Compound  Symmetry  Theory  Calculated energy gap [eV]
KInO$_2$  P6$_3$/mmc  HSE  3.7